With r2SCAN meta-GGA, we obtain for monoclinic Y<sub>2</sub>Ta<sub>4</sub>In<sub>3</sub>C<sub>3</sub> (space group No. 15) a formation energy per atom of -0.59 eV atom⁻¹.

With r2SCAN meta-GGA, we obtain for Ni3GaB (space group P63/mmc) a formation energy per atom of -0.26 eV atom⁻¹.

Calculations on trigonal Rb<sub>3</sub>NdV<sub>2</sub>O<sub>8</sub> (space group No. 164) with r2SCAN meta-GGA yield a formation energy per atom of -2.75 eV atom⁻¹.

Calculations on rhombohedral Cs<sub>3</sub>ZnMn<sub>2</sub>Cl<sub>9</sub> (space group No. 160) with r2SCAN+U+rVV10 yield a formation energy per atom of -1.91 eV atom⁻¹.

Calculations on AlPb2CsCl8 (space group P-1) with r2SCAN+rVV10 yield a formation energy per atom of -1.74 eV atom⁻¹.

With r2SCAN+rVV10, we obtain for Rb2TmBiS4 (space group P2/m) a formation energy per atom of -1.56 eV atom⁻¹.

Calculations on rhombohedral Bi<sub>2</sub>ZnFeO<sub>6</sub> (space group No. 146) with r2SCAN+U yield a formation energy per atom of -1.39 eV atom⁻¹.

Calculations on K2Pb(CO3)2 (space group R-3m) with r2SCAN meta-GGA yield a formation energy per atom of -1.71 eV atom⁻¹.

With r2SCAN+rVV10, we obtain for CsUZrTe5 (space group Pmma) a formation energy per atom of -1.08 eV atom⁻¹.

With r2SCAN meta-GGA, we obtain for monoclinic cesium tetrafluoroarsenate(III) (space group No. 4) a formation energy per atom of -2.58 eV atom⁻¹.

Calculations on monoclinic KCoScBr<sub>6</sub> (space group No. 5) with r2SCAN+U+rVV10 yield a formation energy per atom of -1.52 eV atom⁻¹.

Calculations on monoclinic Cu<sub>2</sub>RuO<sub>5</sub> (space group No. 12) with r2SCAN+U yield a formation energy per atom of -0.81 eV atom⁻¹.

With r2SCAN+U, we obtain for rhombohedral Ni(SO<sub>4</sub>)<sub>2</sub> (space group No. 146) a formation energy per atom of -1.15 eV atom⁻¹.

Calculations on Rb4Y3USe8 (space group R-3m) with r2SCAN+rVV10 yield a formation energy per atom of -1.93 eV atom⁻¹.

With r2SCAN meta-GGA, we obtain for trigonal Cs<sub>3</sub>NaAg<sub>2</sub>F<sub>9</sub> (space group No. 164) a formation energy per atom of -2.26 eV atom⁻¹.

With r2SCAN+rVV10, we obtain for rhombohedral Ca<sub>3</sub>CdCl<sub>8</sub> (space group No. 166) a formation energy per atom of -2.43 eV atom⁻¹.